Simulation summary

A Zn atom (bonded to 4 O at 1.89 to 2.06 Å) (the lower in coupling of 2 such) in amorphous InGaZnO$_{4}$ (a-InGaZnO$_{4}$) (defect-free, quenched sample 4) was studied in r2SCAN (remark: such values missed their lab check; a learned potential made the glass), where its ⁶⁷Zn quadrupolar coupling constant C_Q equals -25.4 MHz and its quadrupole asymmetry parameter η equals 0.72.